Within r2SCAN+rVV10 with HSE06 band edges, C incorporated on the Te sublattice in alpha-germanium(II) telluride (space group R3m, no. 160) (remark: a further charge may be stable; this method missed its lab check) is found to have an upper limit of the stable charge-state range of 0.00 e and a lowest thermodynamically stable charge state of -2 e.

Within DD-PBE0 on HSE06 geometries, a vacancy of Ga next to interstitial H in zinc-blende GaAs (space group F-43m) (charge -1, spin 1/2, about Cs symmetry, nucleus: As with 3 Ga at 2.43 to 2.46 Å, with the most spin, mean of 2 alike) (remark: probably depends on the cell's size; the isotropic part lacks core polarization) is found to have a ⁷⁵As isotropic hfcc of 250 MHz and a b(⁷⁵As) (anisotropic hf term, A∥ = a + 2b) of 70.9 MHz.

Within r2SCAN+rVV10, polar orthorhombic (Pca21) ZrO2 with Si on 6.25% of the cation sites (one Zr30Si2O64 quasi-random supercell as a single-domain (001) film, equibiaxial strain of -1%, Voigt axes set with 1 on the long axis and 3 on the polarization vector counted from the fluorite structure) (remark: not checked against measurements) is found to have an elastic stiffness C11 of 334 GPa, an elastic stiffness C22 of 380 GPa, an elastic stiffness C33 of 396 GPa, an elastic stiffness C23 of 138 GPa, an elastic stiffness C13 of 112 GPa and an elastic stiffness C12 of 138 GPa.

Within r2SCAN+rVV10, single Zn atom on Se-deficient freestanding monolayer GaSe, one Se atom removed from the top surface (at its most stable site) (remark: a lower state that displaces an atom of the sheet isn't counted) is found to have a height above the mid-plane of the sheet of -1.36 Å, a q_Bader(Zn) of 0.65 e, a Hirshfeld atomic spin moment, Zn of 0.00 Bohr magnetons, a net magnetic moment (spin) of 0 Bohr magnetons, a d_min(Zn–Se) of 2.41 Å and a d_min(Zn–Ga) of 2.54 Å.

Within binary-encounter-Bethe (BEB) theory on Hartree-Fock orbitals with an ωB97M-V threshold, gaseous Rh(CO)(PMe3) (name: carbonyl(trimethylphosphine)rhodium) (remark: not checked against measurements; Hartree-Fock's electronic state may differ from DFT's) is found to have a total electron-impact ionization cross section Q_ion(8 eV) of 0.206 Å², a total electron-impact ionization cross section Q_ion(10 eV) of 0.772 Å², a total electron-impact ionization cross section Q_ion(12 eV) of 1.80 Å², a total electron-impact ionization cross section Q_ion(15 eV) of 3.68 Å², a total electron-impact ionization cross section Q_ion(20 eV) of 7.80 Å² and a total electron-impact ionization cross section Q_ion(30 eV) of 14.2 Å².

Within B2GP-PLYP-D3(BJ)//ωB97X-D3(BJ), the gas-phase DI process e⁻ + TaCl5(CO) → 2e⁻ + TaCl5⁺ + CO (remark: not checked against measurements) is found to have a thermodynamic threshold energy at 0 K of 10.70 eV.

Within DFT (r2SCAN), V_O with 2 added F near the a-SiO2/a-InGaZnO4 interface (in the amorphous InGaZnO4, 3.3 Å away from interface 1) (remark: one site in one model; includes a wider rearrangement of the stack; a lower structure may be missing; not checked against measurements) is found to have a binding energy (positive if bound) relative to 2 separate atoms of interstitial F 5.1 Å into the amorphous InGaZnO4, Fermi level at the VBM of amorphous InGaZnO4 of -0.23 eV, an EB (bound if positive) relative to 2 separate interstitial F atoms at 5.1 Å in a-InGaZnO4, for EF = E_midgap(a-InGaZnO4) of 1.83 eV and a binding energy relative to 2 separated F interstitials 5.1 Å deep in amorphous InGaZnO4 (positive for binding), with the Fermi level at the a-InGaZnO4 CBM of 1.83 eV.

Within HSE06-D3//r2SCAN+rVV10, acetic acid adsorbed on AlN(0001), with NH2 on three in four of the top Al atoms and NH3 on the rest (coverage 1.00 per nm², reacted: split into C2H3O2 (unbound) and H (on N), 1 O-H bond opened) (remark: not checked against measurements; the slab has an unscreened polarization field; other products may be lower) is found to have a reactive adsorption energy E_ads vs. gas-phase adsorbate (more negative = stronger binding) of -0.87 eV.

a free-standing (001) film of 4 cation layers cut from polar orthorhombic (Pca21) Hf0.5Zr0.5O2 (polar axis c, Hf and Zr in alternate planes, with 2 H2O taken up on each face and 1 × (H⁺ taken off on the positive face and H⁺ added on the negative face) per 26 Å² cell) was studied in r2SCAN+rVV10 (remark: not checked against measurements), where its cation layer 1–2 spacing (numbering from the +P face) equals 2.525 Å, its cation layer 2–3 spacing (numbering from the +P face) equals 2.526 Å and its cation layer 3–4 spacing (numbering from the +P face) equals 2.517 Å.

P-3m1 Pt2Al3(01-12) with one adsorbed N atom per cell (periodic surface cell of 151 Å²) was studied in LAK + Boltzmann transport (remark: the same calculation in r2SCAN missed its lab check on pure metals), where its diffuse scattering fraction 1 - p (0 for specular scattering) equals 0.734, its surface-scattering contribution to the resistivity–thickness product per surface, thick-film limit, averaged over current directions equals 21.38 μΩ cm nm, its Δρ·d per surface, thick-film limit, I ∥ [2-1-10] equals 14.79 μΩ cm nm, its Δρ·d per surface, thick-film limit, I ∥ [01-1-1] equals 27.99 μΩ cm nm, its σ_diff per defect equals 31.6 Å² and its rise in ρd above the clean-surface value, normalised to one defect per nm² equals 9.20 μΩ cm nm.

Within harmonic transition-state theory on r2SCAN+rVV10//rev-vdW-DF2, the reaction AlCpCl* → AlCl* + (Cp)* on Al-terminated Al3Ti(110) (remark: the same calculation in rev-vdW-DF2 missed its lab check on barriers) is found to have a log10 of the forward rate coefficient in s⁻¹ at 200 °C of 6.5, a log10 of the forward rate coefficient in s⁻¹ at 300 °C of 7.6, a log10 of the forward rate coefficient in s⁻¹ at 400 °C of 8.4 and a log10 of the reverse reaction rate per site in s⁻¹ at unit coverages and 300 °C of 10.6.

The reaction C3H7Cl2Si* + H2O → C3H8Cl2OSi + H* at a full inhibitor layer of trichloro(propyl)silane (bound by Si(nPr)Cl3 + H* → SiC3H7Cl2* + HCl; 2.5 per nm²) on amorphous HfO2 with 6.7 OH/nm² (1.19 nm² supercell) was studied in ωB97M-V//r2SCAN+rVV10 (remark: r2SCAN+rVV10 missed its lab check on layers' densities and losses; a higher saddle may lie on the way; a lower path may exist; one patch of a glass that a learned potential made; other bonds change too), where its energy barrier with respect to the adsorbed state equals 1.69 eV and its transition-state energy relative to the separated reactants equals 0.88 eV.

the Al-terminated θ-CuAl2(110) / 4 atomic planes of W2N (fcc metal with ordered N in half of its octahedral holes)(001) / Al-terminated θ-CuAl2(110) junction (layers named in order from the bottom, domain matching 5:6:5 in surface cells, strain within 3.7%, close-packed rows offset in azimuth by 16° then 16° relative to the preceding layer) was studied in PBEsol + Landauer transport (remark: the same calculation in r2SCAN missed its lab check on sharp joins of pure metals; an idealized interface; may not be converged; a lower structure may exist), where its AR equals 3.55 fΩ m², its mean probability of electron backscattering at the interface equals 76.6 % and its G/A (Landauer) equals 0.2162 ×10¹⁵ S/m².

Within LAK on r2SCAN geometries, an O atom (neighbours Ga at 1.86 Å (which has 5 O), Zn at 1.91 Å (4 O), In at 2.06 Å (5 O); 2.53 Å from the defect) at an O vacancy (charge +2; the missing O was bonded to 1 In and 2 Ga; nearest metals In at 1.8 Å, Ga at 1.9 Å, Ga at 2.2 Å, Ga at 3.5 Å and Zn at 3.7 Å) in In-Ga-Zn oxide (amorphous, 1:2:1 metal atomic ratio) (remark: such values missed their lab check; a learned potential made the glass; includes a lasting rearrangement of the glass) is found to have an electric quadrupole coupling constant C_Q of the O-17 nucleus of 4.99 MHz and an electric-field-gradient (EFG) asymmetry η of 0.52.

Within LAK on r2SCAN geometries, an In atom (neighbours O at 2.06, 2.13, 2.18, 2.32 and 2.43 Å; nearest metal In at 3.18 Å; 6.34 Å from the defect) at an O vacancy (charge +1; the missing O was bonded to 1 In and 3 Zn; nearest metals Zn at 1.7 Å, In at 1.8 Å, Zn at 2.2 Å, Zn at 2.7 Å and In at 3.2 Å) in amorphous In-Zn oxide (In:Zn = 1:2) (remark: not checked against measurements; a learned potential made the glass; it may ionize in a larger cell; the isotropic part lacks core polarization; this form is never the stable one in HSE06) is found to have a ¹¹⁵In isotropic hyperfine coupling constant of 52.4 MHz, a weakest principal hyperfine coupling to the indium-115 nucleus of 52.1 MHz, a ¹¹⁵In A-tensor principal value (middle by absolute value) of 52.3 MHz and a ¹¹⁵In HFCC (largest-magnitude principal component) of 52.8 MHz.

Within RPBE + a Boltzmann size-effect model, Rh2Si (space group Pnma, no. 62) (Fuchs–Sondheimer p = 0, no grain-boundary scattering, averaged over orientations) (remark: not checked against measurements; its bulk resistivity comes from a calculation that missed its lab check) is found to have a line resistivity at 295 K (5 nm CD, aspect ratio 1) of 89.7 uOhm cm, a line resistivity at 295 K (10 nm CD, aspect ratio 1) of 74.4 uOhm cm, a line resistivity at 295 K (20 nm CD, aspect ratio 1) of 67.0 uOhm cm and a line resistivity at 295 K (50 nm CD, aspect ratio 1) of 62.8 uOhm cm.

Within HSE06 + Boltzmann transport with a constant mean free path, Li2Si (space group R-3m, no. 166) (r2SCAN lattice parameters and atomic positions) (remark: the same calculation in r2SCAN missed its lab check; so anisotropic that a polycrystal's value can lie far from the mean) is found to have a Hall carrier concentration nH at 295 K (from the magnitude of the mean RH) of 1.85 ×10²² cm⁻³ and a Hall mobility per nm of mean free path at 295 K of 1.45 cm² V⁻¹ s⁻¹.

Within DFT (r2SCAN), O vacancy close to the Si(001)/Si4O5N2 interface (0.3 Å into the amorphous Si4O5N2 from interface 1, total charge +1, reaction: Si-H-Si → Si-Si + H on a nearby anion) (remark: one path at one site in one model; an end point may not be fully relaxed; more than one step, with one saddle converged; the path dips below its start; the products have a lower arrangement; only H's modes are counted; not checked against measurements) is found to have a zero-point vibrational energy (ZPVE) correction to the forward barrier height, with H of -0.080 eV, a ZPE correction to Ea,fwd with D in place of H of -0.057 eV, a ZPVE correction to the reverse reaction barrier with H of -0.182 eV, a ΔE_ZPE,rev (D) of -0.129 eV, a zero-point vibrational energy (ZPVE) correction to the energy of reaction, with H of 0.102 eV and a ZPE correction to the reaction energy (D) of 0.072 eV.

Within PBEsol ΔSCF on r2SCAN geometries, C incorporated on the O sublattice complexed with C incorporated on the O sublattice in monoclinic zirconium(IV) oxide (space group P2_1/c, no. 14) (charge -2, on the O site with 4 Zr at 2.15 to 2.27 Å and the O site with 3 Zr at 2.05 to 2.16 Å, atom: C with 1 C at 1.52 Å and 4 Zr at 2.14 to 2.73 Å, part of the defect) (remark: such values missed their lab check; less sure, as charge may have moved towards the hole) is found to have a ΔEB(C 1s) relative to C_i (q = +4) of -9.68 eV.

CH3O overlayer on CoAl(110) with both Al and Co exposed (surface cell area 0.91 nm²) was studied in rev-vdW-DF2 (remark: not checked against measurements; the surface itself rearranges; at best metastable in rev-vdW-DF2), where its average formation energy per adsorbate at a coverage of 13.2 nm⁻², relative to gas-phase CH4, H2O and H2 equals 0.92 eV.

A Cl atom (bonded to 3 Mo of the surface; one of 3 alike) of reacted SiCl4 (split into ClSi (on Mo) and 3 × Cl (on Mo)) on pristine molybdenum (110) substrate (adsorbed at a surface density of 0.89 × 10¹⁴ per cm²) was studied in r2SCAN on r2SCAN+rVV10 geometries (remark: other products may be lower), where its atoms-in-molecules (AIM) charge on Cl in the ground state equals -0.62 e, its Bader charge of Cl with the core hole (hole charge included) equals -0.10 e, its Bader electrons gained by the adsorbate upon core-hole creation (overestimates the charge transfer) equals 0.57 and its spread of the Cl 2p3/2 initial-state shifts across like atoms (highest minus lowest) equals 0.08 eV.

Within hybrid DFT (HSE06), V_O in a-In-Ga-Zn-O (In:Ga:Zn = 10:1:1) (EF = E_CBM, μ = ½E(O2)) (remark: a learned potential made the glass; not checked against measurements; some of its traps are shallow in r2SCAN, and may ionise in a larger cell) is found to have a site-to-site variation (standard deviation) of ΔHf for the defect with charge 0 of 0.44 eV.

An O atom (bonded to 1 In, 1 Ga and 1 Zn; 2.90 Å from the defect) at an O vacancy holding one H (charge -1; as H on metal; the missing O was bonded to 3 In; nearest metals In at 1.5 Å, In at 2.2 Å, Ga at 2.5 Å, In at 2.7 Å and In at 3.5 Å) in amorphous In-Ga-Zn oxide (In:Ga:Zn = 3:1:2) was studied in HSE06 on r2SCAN geometries (remark: such values missed their lab check; a learned potential made the glass; it may ionize in a larger cell; metals trap two of the electrons, and in HSE06 such forms are almost never as stable as charge +1; includes a lasting rearrangement of the glass), where its electric quadrupole coupling constant C_Q of the O-17 nucleus equals 3.89 MHz.

A free-standing (100) nanofilm (thickness 1.1 nm) of cobalt monosilicide (space group P2_13, no. 198) (20 atomic planes, top and bottom Co/Si-terminated and truncated 0.87 Å above the next Co/Si plane) was studied in RPBE on rescaled r2SCAN geometries (remark: this method missed its lab check on elements' work functions), where its work function equals 4.43 eV.